Relaxed structures from a DFT study of an N vacancy near the interface of pseudomorphic Al0.5Ga0.5N on GaN(0001)

They can include metastable forms and reference structures, such as a clean host or a free molecule. Learned potentials proposed many of the starting structures, and made any amorphous part.

A periodic cell (Al40Ga120N159, charge -1), relaxed in r2SCAN:
319
Lattice="12.7344 0 0 0 11.0283 0 0 0 25.6158" pbc="T T T"
N 9.562 1.839 0.683
N 12.687 1.832 0.702
N 6.451 1.878 0.725
N 1.703 4.505 0.723
N 8 4.627 0.687
N 11.18 4.586 0.733
N 4.863 4.68 0.728
N 0.018 7.3 0.689
N 3.201 7.375 0.739
N 6.376 7.42 0.694
N 9.568 7.355 0.733
N 1.552 10.043 0.703
N 7.965 10.124 0.735
N 11.135 10.089 0.678
N 4.739 10.247 0.723
Ga 1.698 0.961 1.081
Ga 11.143 0.902 1.335
Ga 0.059 3.652 1.344
Ga 9.575 3.673 1.337
Ga 1.634 6.38 1.341
Ga 7.956 6.461 1.341
Ga 3.184 9.238 1.345
Ga 12.723 9.153 1.335
Ga 6.331 9.27 1.346
Ga 7.986 0.933 1.358
Ga 4.718 1.21 1.391
Ga 3.415 3.518 1.399
Ga 6.417 3.711 1.351
Ga 11.16 6.42 1.354
Ga 4.802 6.482 1.361
Ga 9.551 9.193 1.353
N 1.641 0.946 3.193
N 7.981 0.933 3.317
N 11.158 0.919 3.297
N 0.022 3.684 3.303
N 6.393 3.695 3.315
N 9.567 3.682 3.3
N 1.604 6.44 3.302
N 7.968 6.447 3.304
N 11.155 6.438 3.311
N 4.794 6.456 3.319
N 0.005 9.194 3.296
N 3.197 9.203 3.304
N 6.375 9.209 3.307
N 9.559 9.198 3.31
N 4.803 0.933 3.358
N 3.207 3.707 3.367
Ga 0.048 1.83 3.876
Ga 9.576 1.846 3.935
Ga 3.195 1.851 3.935
Ga 6.389 1.856 3.947
Ga 1.611 4.605 3.934
Ga 7.981 4.609 3.936
Ga 11.164 4.594 3.927
Ga 0.017 7.36 3.929
Ga 3.192 7.368 3.929
Ga 6.381 7.375 3.937
Ga 9.564 7.359 3.933
Ga 4.784 10.128 3.933
Ga 7.967 10.123 3.936
Ga 11.155 10.114 3.93
Ga 1.605 10.151 3.876
Ga 4.801 4.617 3.951
N 0.018 1.84 5.864
N 3.19 1.845 5.905
N 9.566 1.847 5.897
N 6.385 1.852 5.91
N 1.598 4.606 5.903
N 4.795 4.61 5.913
N 7.976 4.606 5.899
N 11.155 4.6 5.892
N 0.011 7.36 5.892
N 3.191 7.362 5.895
N 6.381 7.364 5.9
N 9.562 7.36 5.896
N 1.599 10.125 5.863
N 4.784 10.115 5.903
N 7.969 10.118 5.899
N 11.151 10.115 5.893
Ga 1.6 0.925 6.516
Ga 4.785 0.928 6.518
Ga 7.974 0.928 6.527
Ga 11.163 0.928 6.509
Ga 0.013 3.674 6.511
Ga 3.194 3.686 6.516
Ga 6.383 3.688 6.533
Ga 9.565 3.684 6.523
Ga 1.601 6.441 6.522
Ga 4.785 6.448 6.527
Ga 7.97 6.443 6.525
Ga 11.155 6.439 6.519
Ga 0.015 9.202 6.507
Ga 3.185 9.204 6.511
Ga 6.375 9.201 6.526
Ga 9.561 9.198 6.523
N 1.596 0.923 8.483
N 4.783 0.925 8.484
N 7.967 0.923 8.49
N 11.151 0.924 8.475
N 0.005 3.677 8.48
N 3.191 3.683 8.483
N 6.375 3.683 8.495
N 9.558 3.681 8.484
N 1.597 6.439 8.484
N 4.781 6.442 8.491
N 7.965 6.439 8.486
N 11.149 6.437 8.484
N 0.007 9.196 8.474
N 3.185 9.197 8.48
N 6.373 9.196 8.488
N 9.557 9.194 8.486
Ga 0.005 1.841 9.113
Ga 3.19 1.844 9.107
Ga 6.372 1.842 9.115
Ga 9.561 1.843 9.11
Ga 1.598 4.599 9.107
Ga 4.779 4.601 9.114
Ga 7.968 4.601 9.116
Ga 11.15 4.598 9.112
Ga 0.006 7.359 9.108
Ga 3.186 7.36 9.113
Ga 6.374 7.359 9.115
Ga 9.556 7.356 9.114
Ga 1.595 10.114 9.112
Ga 4.779 10.116 9.109
Ga 7.964 10.113 9.116
Ga 11.151 10.115 9.106
N 3.186 1.841 11.069
N 6.366 1.838 11.078
N 9.555 1.841 11.071
N 12.733 1.838 11.076
N 1.594 4.598 11.069
N 4.774 4.596 11.078
N 7.963 4.598 11.075
N 11.142 4.595 11.075
N 0.002 7.356 11.068
N 3.182 7.353 11.076
N 6.371 7.355 11.074
N 9.549 7.352 11.077
N 1.589 10.109 11.075
N 4.777 10.112 11.07
N 7.957 10.109 11.078
N 11.146 10.112 11.067
Ga 1.594 0.921 11.699
Ga 4.773 0.919 11.71
Ga 7.961 0.922 11.701
Ga 11.141 0.919 11.711
Ga 0.002 3.678 11.7
Ga 3.182 3.676 11.71
Ga 6.369 3.679 11.701
Ga 9.55 3.676 11.712
Ga 1.59 6.433 11.709
Ga 4.777 6.436 11.702
Ga 7.958 6.434 11.714
Ga 11.145 6.435 11.7
Ga 3.185 9.193 11.701
Ga 6.365 9.191 11.712
Ga 9.553 9.193 11.7
Ga 12.732 9.19 11.71
N 1.619 0.935 13.655
N 4.74 0.899 13.679
N 7.986 0.936 13.656
N 11.107 0.899 13.68
N 0.028 3.693 13.655
N 3.149 3.656 13.679
N 6.395 3.693 13.657
N 9.515 3.656 13.681
N 1.557 6.413 13.678
N 4.803 6.45 13.657
N 7.924 6.414 13.682
N 11.17 6.45 13.655
N 3.211 9.207 13.656
N 6.332 9.17 13.681
N 9.578 9.207 13.655
N 12.699 9.17 13.679
Al 3.179 1.836 14.26
Ga 6.364 1.838 14.274
Al 9.545 1.836 14.261
Ga 12.731 1.837 14.272
Al 1.588 4.593 14.259
Ga 4.772 4.594 14.274
Al 7.954 4.593 14.263
Ga 11.139 4.594 14.272
Al 12.731 7.349 14.26
Ga 3.181 7.35 14.273
Al 6.362 7.351 14.264
Ga 9.548 7.351 14.274
Ga 1.589 10.107 14.272
Al 4.771 10.108 14.261
Ga 7.955 10.108 14.274
Al 11.138 10.107 14.26
N 3.142 1.814 16.155
N 9.507 1.815 16.156
N 0.02 1.851 16.23
N 6.387 1.852 16.232
N 1.552 4.571 16.153
N 4.798 4.608 16.233
N 7.917 4.572 16.159
N 11.164 4.608 16.23
N 6.325 7.329 16.159
N 12.694 7.325 16.154
N 3.206 7.363 16.232
N 9.572 7.364 16.232
N 1.613 10.12 16.23
N 4.735 10.086 16.155
N 7.979 10.122 16.232
N 11.1 10.084 16.154
Al 1.587 0.916 16.796
Ga 4.758 0.909 16.804
Al 7.952 0.917 16.801
Ga 11.123 0.908 16.799
Ga 3.168 3.667 16.804
Al 6.362 3.674 16.804
Ga 9.534 3.667 16.804
Al 12.731 3.676 16.796
Ga 1.577 6.422 16.805
Al 4.772 6.429 16.804
Ga 7.942 6.424 16.807
Al 11.138 6.43 16.799
Al 3.182 9.186 16.797
Ga 6.349 9.181 16.807
Al 9.544 9.187 16.799
Ga 12.716 9.177 16.799
N 1.612 0.929 18.687
N 7.976 0.932 18.693
N 0.025 3.694 18.686
N 6.388 3.689 18.697
N 4.8 6.444 18.697
N 11.165 6.445 18.691
N 3.212 9.2 18.687
N 9.57 9.202 18.69
N 4.729 0.893 18.759
N 11.091 0.89 18.753
N 3.141 3.649 18.759
N 9.506 3.651 18.761
N 1.551 6.404 18.762
N 7.914 6.408 18.764
N 6.32 9.165 18.764
N 12.686 9.157 18.754
Al 3.165 1.827 19.33
Ga 6.356 1.834 19.346
Al 9.529 1.828 19.333
Ga 12.72 1.839 19.319
Al 1.58 4.582 19.341
Ga 4.768 4.59 19.348
Al 7.941 4.586 19.339
Ga 11.139 4.591 19.337
Ga 3.18 7.348 19.342
Al 6.349 7.344 19.342
Ga 9.547 7.349 19.339
Al 12.72 7.336 19.336
Ga 1.587 10.095 19.32
Al 4.757 10.103 19.341
Ga 7.952 10.106 19.34
Al 11.123 10.096 19.329
N 3.122 1.802 21.215
N 9.491 1.81 21.219
N 1.554 4.556 21.232
N 7.909 4.569 21.227
N 6.316 7.329 21.231
N 12.69 7.308 21.224
N 4.721 10.091 21.231
N 11.09 10.074 21.216
N 6.371 1.847 21.305
N 12.732 1.853 21.266
N 4.786 4.599 21.308
N 11.162 4.602 21.294
N 3.202 7.359 21.299
N 9.57 7.361 21.296
N 1.605 10.096 21.267
N 7.971 10.119 21.297
Al 1.554 0.895 21.812
Ga 4.729 0.915 21.897
Al 7.941 0.915 21.873
Ga 11.111 0.901 21.86
Ga 3.161 3.637 21.901
Al 6.358 3.672 21.879
Ga 9.529 3.662 21.872
Al 12.73 3.667 21.871
Ga 1.576 6.407 21.884
Al 4.766 6.426 21.88
Ga 7.935 6.424 21.876
Al 11.136 6.423 21.872
Al 3.174 9.184 21.873
Ga 6.334 9.186 21.884
Al 9.538 9.184 21.87
Ga 12.707 9.164 21.862
N 1.526 0.876 23.665
N 7.969 0.937 23.759
N 11.069 0.878 23.808
N 0.038 3.685 23.761
N 6.402 3.699 23.764
N 9.51 3.65 23.825
N 1.561 6.38 23.842
N 4.803 6.449 23.765
N 7.91 6.419 23.83
N 11.168 6.437 23.762
N 12.669 9.13 23.811
N 3.21 9.207 23.763
N 6.301 9.188 23.84
N 9.564 9.202 23.76
N 4.684 0.92 23.863
N 3.145 3.592 23.87
Ga 6.35 1.847 24.411
Al 9.527 1.828 24.406
Ga 12.698 1.821 24.379
Al 1.607 4.55 24.445
Ga 4.778 4.588 24.416
Al 7.954 4.597 24.41
Ga 11.151 4.582 24.402
Ga 9.551 7.349 24.4
Al 12.728 7.318 24.411
Ga 3.186 7.352 24.409
Al 6.349 7.364 24.415
Ga 1.561 10.076 24.381
Al 4.739 10.139 24.445
Ga 7.947 10.115 24.403
Al 11.123 10.089 24.398
Al 3.027 1.739 24.456

A periodic cell (Al40Ga120N159, charge -1), relaxed in r2SCAN:
319
Lattice="12.7344 0 0 0 11.0283 0 0 0 25.6158" pbc="T T T"
N 9.549 1.814 0.699
N 1.556 4.637 0.651
N 4.816 4.646 0.7
N 7.954 4.562 0.687
N 11.15 4.56 0.734
N 3.185 7.329 0.722
N 6.387 7.345 0.683
N 9.552 7.338 0.735
N 12.71 7.336 0.683
N 1.567 10.012 0.723
N 4.792 10.019 0.677
N 7.964 10.105 0.737
N 11.136 10.102 0.691
N 0.126 1.787 0.769
N 6.248 1.789 0.769
Ga 3.19 3.561 1.068
Ga 11.189 0.908 1.345
Ga 0.045 3.647 1.343
Ga 6.337 3.649 1.343
Ga 9.545 3.651 1.343
Ga 1.581 6.426 1.335
Ga 4.787 6.439 1.348
Ga 7.951 6.403 1.337
Ga 11.148 6.406 1.349
Ga 3.187 9.156 1.348
Ga 6.375 9.17 1.346
Ga 12.71 9.161 1.347
Ga 1.856 0.804 1.414
Ga 4.502 0.81 1.397
Ga 7.913 0.916 1.357
Ga 9.555 9.187 1.356
N 3.181 3.619 3.189
N 7.959 0.903 3.312
N 11.139 0.901 3.304
N 0 3.656 3.303
N 6.369 3.657 3.303
N 9.548 3.658 3.305
N 1.589 6.412 3.297
N 4.775 6.416 3.306
N 7.957 6.412 3.3
N 11.141 6.413 3.308
N 3.183 9.165 3.314
N 6.367 9.166 3.31
N 9.551 9.175 3.313
N 12.726 9.163 3.311
N 1.577 0.885 3.376
N 4.784 0.887 3.364
Ga 3.181 1.82 3.935
Ga 6.363 1.819 3.93
Ga 9.55 1.82 3.93
Ga 12.733 1.818 3.932
Ga 1.62 4.554 3.881
Ga 4.747 4.554 3.878
Ga 7.953 4.575 3.93
Ga 11.147 4.573 3.927
Ga 0 7.326 3.936
Ga 3.181 7.328 3.93
Ga 6.366 7.328 3.936
Ga 9.549 7.333 3.929
Ga 7.954 10.093 3.935
Ga 11.144 10.094 3.939
Ga 1.588 10.077 3.951
Ga 4.774 10.081 3.952
N 3.182 1.827 5.906
N 6.37 1.825 5.901
N 9.549 1.822 5.894
N 12.727 1.826 5.902
N 1.597 4.575 5.867
N 4.767 4.575 5.865
N 7.957 4.581 5.894
N 11.141 4.58 5.892
N 3.182 7.333 5.895
N 6.367 7.334 5.897
N 9.549 7.338 5.894
N 12.732 7.333 5.897
N 1.59 10.084 5.913
N 4.774 10.085 5.913
N 7.957 10.095 5.899
N 11.141 10.095 5.901
Ga 1.589 0.904 6.517
Ga 4.774 0.905 6.517
Ga 7.957 0.907 6.524
Ga 11.141 0.907 6.525
Ga 0.005 3.664 6.512
Ga 3.182 3.663 6.517
Ga 6.359 3.664 6.512
Ga 9.55 3.661 6.519
Ga 1.592 6.408 6.511
Ga 4.772 6.408 6.51
Ga 7.958 6.417 6.522
Ga 11.14 6.416 6.521
Ga 3.182 9.168 6.533
Ga 6.367 9.172 6.528
Ga 9.548 9.176 6.524
Ga 12.731 9.171 6.528
N 1.589 0.908 8.486
N 4.774 0.908 8.483
N 7.958 0.909 8.489
N 11.14 0.909 8.487
N 0 3.668 8.481
N 3.182 3.668 8.482
N 6.363 3.668 8.48
N 9.549 3.666 8.482
N 1.59 6.42 8.477
N 4.774 6.42 8.479
N 7.958 6.423 8.483
N 11.139 6.423 8.485
N 3.182 9.177 8.494
N 6.367 9.179 8.488
N 9.548 9.18 8.488
N 12.73 9.178 8.489
Ga 3.183 1.829 9.107
Ga 6.363 1.829 9.11
Ga 9.55 1.83 9.113
Ga 12.732 1.829 9.111
Ga 1.592 4.586 9.111
Ga 4.772 4.585 9.113
Ga 7.957 4.585 9.109
Ga 11.141 4.584 9.111
Ga 0 7.341 9.111
Ga 3.181 7.337 9.112
Ga 6.365 7.341 9.11
Ga 9.548 7.342 9.115
Ga 1.588 10.099 9.114
Ga 4.775 10.101 9.112
Ga 7.957 10.099 9.117
Ga 11.141 10.1 9.114
N 3.184 1.836 11.069
N 6.363 1.833 11.075
N 9.551 1.836 11.072
N 12.73 1.833 11.075
N 1.592 4.592 11.071
N 4.771 4.59 11.076
N 7.959 4.592 11.069
N 11.138 4.59 11.075
N 0.001 7.349 11.071
N 3.179 7.345 11.076
N 6.367 7.349 11.07
N 9.547 7.347 11.077
N 1.587 10.104 11.077
N 4.776 10.107 11.072
N 7.955 10.104 11.079
N 11.142 10.107 11.073
Ga 1.591 0.917 11.699
Ga 4.771 0.915 11.71
Ga 7.958 0.917 11.701
Ga 11.139 0.915 11.711
Ga -0.001 3.673 11.7
Ga 3.18 3.671 11.71
Ga 6.367 3.673 11.7
Ga 9.547 3.672 11.711
Ga 1.588 6.428 11.712
Ga 4.775 6.43 11.701
Ga 7.955 6.428 11.711
Ga 11.142 6.43 11.7
Ga 3.183 9.187 11.699
Ga 6.364 9.185 11.711
Ga 9.55 9.188 11.703
Ga 12.73 9.185 11.711
N 1.622 0.94 13.655
N 4.743 0.904 13.679
N 7.99 0.94 13.656
N 11.11 0.903 13.68
N 0.03 3.697 13.655
N 3.151 3.661 13.679
N 6.398 3.697 13.655
N 9.518 3.66 13.679
N 1.559 6.418 13.68
N 7.927 6.418 13.679
N 4.806 6.455 13.656
N 11.172 6.454 13.656
N 3.214 9.212 13.654
N 6.335 9.175 13.68
N 9.581 9.211 13.658
N 12.701 9.175 13.68
Ga 0 1.841 14.272
Al 3.183 1.841 14.26
Ga 6.367 1.841 14.273
Al 9.55 1.841 14.262
Al 1.59 4.598 14.26
Ga 4.776 4.599 14.272
Al 7.959 4.598 14.26
Ga 11.142 4.599 14.273
Ga 3.184 7.358 14.271
Al 6.367 7.356 14.26
Ga 9.551 7.356 14.274
Al 12.732 7.356 14.261
Ga 1.592 10.113 14.272
Al 4.774 10.113 14.26
Ga 7.959 10.114 14.275
Al 11.142 10.113 14.263
N 3.15 1.827 16.154
N 9.517 1.826 16.157
N 0.028 1.862 16.23
N 6.397 1.862 16.23
N 1.556 4.584 16.154
N 4.806 4.621 16.23
N 7.927 4.584 16.155
N 11.17 4.62 16.23
N 6.335 7.343 16.155
N 12.698 7.343 16.155
N 3.212 7.381 16.229
N 9.579 7.378 16.232
N 1.62 10.135 16.231
N 4.742 10.099 16.155
N 7.988 10.135 16.234
N 11.108 10.099 16.158
Al 1.595 0.931 16.798
Ga 4.767 0.923 16.804
Al 7.963 0.931 16.803
Ga 11.134 0.923 16.808
Al 0.001 3.685 16.796
Ga 3.175 3.681 16.8
Al 6.373 3.686 16.796
Ga 9.542 3.679 16.806
Ga 1.582 6.44 16.798
Al 4.78 6.448 16.793
Ga 7.951 6.437 16.804
Al 11.146 6.444 16.799
Al 3.187 9.205 16.8
Ga 6.358 9.196 16.806
Al 9.555 9.202 16.802
Ga 12.726 9.196 16.806
N 1.626 0.954 18.689
N 7.993 0.953 18.695
N 0.03 3.705 18.685
N 6.407 3.705 18.686
N 4.812 6.474 18.682
N 11.176 6.466 18.69
N 3.218 9.23 18.693
N 9.585 9.224 18.694
N 4.742 0.916 18.759
N 11.11 0.914 18.766
N 3.151 3.675 18.756
N 9.518 3.668 18.763
N 1.557 6.434 18.751
N 7.927 6.426 18.76
N 6.334 9.19 18.763
N 12.702 9.189 18.764
Al 9.546 1.847 19.344
Ga 0.01 1.854 19.344
Al 3.178 1.851 19.332
Ga 6.372 1.854 19.343
Al 1.578 4.612 19.318
Ga 4.791 4.619 19.32
Al 7.955 4.604 19.336
Ga 11.149 4.611 19.338
Ga 3.191 7.373 19.329
Al 6.364 7.366 19.332
Ga 9.558 7.369 19.339
Al 12.727 7.366 19.332
Ga 1.599 10.134 19.346
Al 4.77 10.126 19.342
Ga 7.967 10.129 19.343
Al 11.137 10.122 19.341
N 3.148 1.846 21.218
N 9.515 1.829 21.235
N 1.536 4.604 21.196
N 7.925 4.587 21.224
N 6.337 7.355 21.218
N 12.693 7.354 21.219
N 4.738 10.117 21.233
N 11.105 10.108 21.23
N 0.039 1.868 21.304
N 6.391 1.868 21.302
N 4.825 4.643 21.267
N 11.171 4.626 21.294
N 3.215 7.392 21.283
N 9.581 7.386 21.296
N 7.992 10.147 21.3
N 1.624 10.157 21.305
Ga 3.174 3.722 21.812
Ga 4.749 0.944 21.898
Al 7.957 0.939 21.887
Ga 11.139 0.931 21.887
Al 1.614 0.953 21.899
Al 0.004 3.693 21.869
Al 6.372 3.692 21.87
Ga 9.541 3.683 21.877
Ga 7.948 6.441 21.871
Al 11.147 6.45 21.871
Ga 1.579 6.452 21.858
Al 4.784 6.461 21.858
Al 3.188 9.213 21.872
Ga 6.358 9.206 21.872
Al 9.555 9.209 21.876
Ga 12.725 9.205 21.873
N 3.148 3.772 23.726
N 4.819 6.494 23.743
N 11.121 0.916 23.845
N 1.674 0.985 23.806
N 7.982 0.957 23.781
N 0.036 3.704 23.757
N 6.403 3.702 23.758
N 9.517 3.661 23.829
N 7.924 6.42 23.825
N 1.547 6.453 23.806
N 11.177 6.461 23.762
N 3.218 9.227 23.756
N 6.333 9.194 23.82
N 9.586 9.222 23.768
N 12.698 9.193 23.821
N 4.701 0.94 23.867
Al 9.547 1.841 24.42
Ga 0.039 1.85 24.44
Ga 6.341 1.85 24.441
Al 3.187 2.011 24.45
Al 1.576 4.637 24.381
Ga 4.793 4.642 24.377
Al 7.952 4.593 24.408
Ga 11.151 4.599 24.402
Ga 3.188 7.372 24.392
Al 6.367 7.371 24.406
Ga 9.555 7.36 24.401
Al 12.726 7.37 24.406
Ga 1.605 10.13 24.411
Al 4.763 10.122 24.417
Ga 7.961 10.124 24.406
Al 11.141 10.119 24.413

A periodic cell (Al40Ga120N159, net moment 1 μB), relaxed in r2SCAN:
319
Lattice="12.7344 0 0 0 11.0283 0 0 0 25.6158" pbc="T T T"
N 9.555 1.839 0.681
N 12.717 1.834 0.714
N 6.403 1.863 0.723
N 1.66 4.531 0.702
N 4.825 4.639 0.724
N 7.98 4.614 0.682
N 11.166 4.59 0.728
N 0.013 7.319 0.684
N 3.195 7.364 0.731
N 6.367 7.393 0.686
N 9.561 7.355 0.728
N 1.572 10.073 0.713
N 7.96 10.12 0.729
N 11.138 10.097 0.679
N 4.745 10.198 0.701
Ga 1.641 0.93 1.239
Ga 11.138 0.905 1.338
Ga 9.561 3.675 1.338
Ga 1.616 6.401 1.341
Ga 7.954 6.45 1.339
Ga 6.344 9.237 1.343
Ga 12.721 9.164 1.339
Ga 7.973 0.928 1.355
Ga 4.727 1.073 1.353
Ga 3.305 3.586 1.359
Ga 0.032 3.666 1.35
Ga 6.4 3.699 1.351
Ga 11.153 6.427 1.353
Ga 4.792 6.463 1.357
Ga 3.185 9.213 1.35
Ga 9.552 9.193 1.352
N 1.614 0.931 3.245
N 4.777 0.931 3.314
N 7.966 0.927 3.309
N 11.146 0.917 3.295
N 0.01 3.679 3.302
N 3.195 3.681 3.32
N 6.38 3.687 3.306
N 9.557 3.679 3.297
N 1.597 6.432 3.297
N 4.784 6.443 3.31
N 7.96 6.441 3.298
N 11.148 6.435 3.306
N -0.001 9.189 3.295
N 3.188 9.196 3.303
N 6.365 9.202 3.299
N 9.553 9.195 3.306
Ga 0.017 1.834 3.908
Ga 3.184 1.843 3.945
Ga 6.374 1.849 3.937
Ga 9.56 1.843 3.937
Ga 1.6 4.597 3.934
Ga 4.788 4.604 3.941
Ga 7.97 4.604 3.938
Ga 11.151 4.595 3.932
Ga 0.008 7.353 3.934
Ga 3.186 7.358 3.934
Ga 6.373 7.364 3.938
Ga 9.555 7.356 3.934
Ga 1.595 10.123 3.909
Ga 4.776 10.12 3.933
Ga 7.96 10.116 3.936
Ga 11.146 10.111 3.936
N 0.007 1.838 5.875
N 3.183 1.84 5.899
N 6.371 1.844 5.895
N 9.556 1.842 5.893
N 1.596 4.598 5.893
N 4.782 4.601 5.897
N 7.965 4.6 5.894
N 11.148 4.597 5.891
N 0.005 7.355 5.891
N 3.186 7.356 5.892
N 6.372 7.359 5.894
N 9.555 7.355 5.892
N 1.593 10.117 5.875
N 4.777 10.114 5.893
N 7.962 10.113 5.894
N 11.145 10.111 5.892
Ga 1.592 0.92 6.525
Ga 4.778 0.923 6.526
Ga 7.963 0.923 6.527
Ga 11.15 0.923 6.519
Ga 0.005 3.675 6.52
Ga 3.187 3.681 6.525
Ga 6.373 3.681 6.529
Ga 9.556 3.68 6.526
Ga 1.595 6.436 6.525
Ga 4.778 6.439 6.527
Ga 7.963 6.438 6.527
Ga 11.146 6.435 6.524
Ga 0.005 9.194 6.519
Ga 3.183 9.197 6.52
Ga 6.368 9.196 6.527
Ga 9.553 9.193 6.526
N 1.591 0.92 8.484
N 4.777 0.922 8.483
N 7.96 0.921 8.486
N 11.145 0.922 8.478
N 0.001 3.676 8.481
N 3.185 3.679 8.483
N 6.369 3.679 8.488
N 9.552 3.678 8.483
N 1.593 6.435 8.482
N 4.776 6.436 8.486
N 7.96 6.436 8.484
N 11.144 6.435 8.484
N 0.002 9.192 8.478
N 3.183 9.193 8.481
N 6.368 9.193 8.483
N 9.551 9.192 8.485
Ga 0 1.839 9.118
Ga 3.185 1.841 9.114
Ga 6.367 1.839 9.119
Ga 9.554 1.84 9.114
Ga 1.593 4.597 9.114
Ga 4.775 4.597 9.118
Ga 7.962 4.598 9.117
Ga 11.144 4.596 9.116
Ga 0.002 7.355 9.114
Ga 3.183 7.355 9.117
Ga 6.369 7.356 9.117
Ga 9.551 7.353 9.118
Ga 1.591 10.11 9.118
Ga 4.776 10.112 9.115
Ga 7.959 10.111 9.118
Ga 11.146 10.112 9.112
N 3.184 1.84 11.072
N 6.364 1.837 11.078
N 9.552 1.84 11.071
N 12.731 1.837 11.077
N 1.593 4.597 11.071
N 4.772 4.595 11.078
N 7.96 4.597 11.073
N 11.14 4.594 11.076
N 0.001 7.354 11.071
N 3.18 7.352 11.077
N 6.368 7.354 11.073
N 9.547 7.351 11.078
N 1.588 10.108 11.077
N 4.776 10.111 11.072
N 7.955 10.108 11.078
N 11.144 10.111 11.07
Ga 1.592 0.92 11.704
Ga 4.772 0.918 11.715
Ga 7.959 0.92 11.704
Ga 11.139 0.918 11.714
Ga 0 3.677 11.704
Ga 3.18 3.675 11.714
Ga 6.367 3.678 11.705
Ga 9.548 3.675 11.714
Ga 1.588 6.432 11.713
Ga 4.775 6.435 11.704
Ga 7.956 6.433 11.715
Ga 11.143 6.434 11.703
Ga 3.183 9.191 11.704
Ga 6.364 9.19 11.715
Ga 9.551 9.192 11.703
Ga 12.731 9.189 11.714
N 1.62 0.937 13.659
N 4.741 0.9 13.683
N 7.987 0.937 13.659
N 11.108 0.9 13.682
N 0.029 3.694 13.658
N 3.15 3.657 13.682
N 6.396 3.694 13.659
N 9.517 3.657 13.682
N 1.558 6.414 13.681
N 7.925 6.415 13.683
N 4.804 6.451 13.659
N 11.171 6.451 13.658
N 3.212 9.208 13.659
N 6.333 9.171 13.683
N 9.579 9.208 13.658
N 12.7 9.171 13.682
Al 3.181 1.837 14.264
Ga 6.365 1.838 14.276
Al 9.547 1.837 14.263
Ga 12.732 1.838 14.275
Al 1.589 4.594 14.263
Ga 4.774 4.595 14.276
Al 7.956 4.594 14.264
Ga 11.141 4.595 14.274
Ga 3.182 7.352 14.275
Al 6.364 7.352 14.264
Ga 9.549 7.352 14.275
Al 12.732 7.351 14.262
Ga 1.59 10.109 14.275
Al 4.772 10.109 14.263
Ga 7.957 10.109 14.275
Al 11.139 10.108 14.262
N 3.146 1.817 16.16
N 9.512 1.817 16.159
N 0.025 1.853 16.235
N 6.391 1.854 16.236
N 1.555 4.574 16.159
N 4.801 4.61 16.236
N 7.921 4.574 16.16
N 11.168 4.61 16.234
N 6.329 7.331 16.161
N 12.697 7.33 16.159
N 3.209 7.367 16.235
N 9.576 7.367 16.234
N 1.617 10.124 16.235
N 4.738 10.089 16.16
N 7.983 10.125 16.235
N 11.104 10.087 16.158
Al 1.591 0.919 16.799
Ga 4.763 0.912 16.804
Al 7.957 0.92 16.8
Ga 11.128 0.912 16.801
Al 0 3.678 16.798
Ga 3.171 3.67 16.804
Al 6.367 3.677 16.801
Ga 9.538 3.67 16.803
Ga 1.58 6.426 16.804
Al 4.775 6.433 16.802
Ga 7.946 6.427 16.805
Al 11.142 6.433 16.799
Al 3.184 9.19 16.799
Ga 6.354 9.184 16.805
Al 9.549 9.191 16.799
Ga 12.721 9.182 16.802
N 1.619 0.935 18.695
N 7.985 0.937 18.695
N 0.03 3.696 18.693
N 6.395 3.693 18.698
N 4.805 6.449 18.697
N 11.171 6.45 18.693
N 3.215 9.206 18.694
N 9.578 9.207 18.693
N 4.736 0.898 18.765
N 11.101 0.896 18.761
N 3.146 3.654 18.765
N 9.512 3.655 18.763
N 1.555 6.41 18.765
N 7.92 6.413 18.765
N 6.327 9.17 18.766
N 12.694 9.165 18.761
Al 3.172 1.832 19.331
Ga 6.367 1.839 19.337
Al 9.538 1.833 19.332
Ga 12.731 1.841 19.326
Al 1.583 4.588 19.335
Ga 4.776 4.596 19.338
Al 7.949 4.591 19.334
Ga 11.144 4.596 19.334
Al 6.357 7.348 19.336
Al 12.725 7.343 19.333
Ga 3.185 7.353 19.336
Ga 9.553 7.354 19.334
Ga 1.592 10.105 19.327
Al 4.764 10.105 19.335
Ga 7.959 10.11 19.335
Al 11.13 10.102 19.33
N 3.135 1.811 21.227
N 9.504 1.815 21.223
N 1.556 4.566 21.231
N 7.917 4.574 21.226
N 6.324 7.332 21.229
N 12.695 7.321 21.226
N 4.731 10.091 21.231
N 11.098 10.082 21.222
N 0.016 1.854 21.286
N 6.385 1.853 21.302
N 4.797 4.608 21.304
N 11.169 4.608 21.295
N 3.208 7.366 21.299
N 9.577 7.366 21.296
N 1.613 10.114 21.286
N 7.981 10.124 21.297
Al 1.573 0.908 21.837
Ga 4.753 0.914 21.869
Al 7.954 0.918 21.867
Ga 11.121 0.907 21.86
Al -0.001 3.674 21.867
Ga 3.169 3.66 21.871
Al 6.368 3.678 21.869
Ga 9.537 3.668 21.865
Ga 1.579 6.42 21.872
Al 4.774 6.434 21.87
Ga 7.943 6.428 21.868
Al 11.141 6.43 21.867
Al 3.181 9.188 21.868
Ga 6.348 9.186 21.872
Al 9.546 9.189 21.866
Ga 12.714 9.174 21.861
N 1.583 0.911 23.725
N 4.713 0.914 23.85
N 7.983 0.94 23.759
N 11.091 0.889 23.816
N 0.039 3.691 23.762
N 6.405 3.7 23.76
N 9.515 3.654 23.823
N 1.561 6.394 23.834
N 7.917 6.419 23.826
N 11.174 6.446 23.761
N 4.808 6.453 23.762
N 3.215 9.21 23.762
N 6.315 9.183 23.833
N 9.575 9.208 23.76
N 12.686 9.151 23.818
N 3.151 3.624 23.854
Al 3.116 1.796 24.363
Al 9.539 1.834 24.401
Ga 12.713 1.835 24.385
Ga 6.37 1.851 24.398
Al 1.596 4.573 24.421
Ga 4.79 4.599 24.4
Al 7.959 4.599 24.402
Ga 11.149 4.593 24.395
Al 12.73 7.333 24.404
Ga 3.188 7.353 24.398
Al 6.358 7.361 24.405
Ga 9.554 7.354 24.394
Ga 1.578 10.087 24.386
Al 4.755 10.121 24.421
Ga 7.956 10.115 24.395
Al 11.131 10.098 24.398
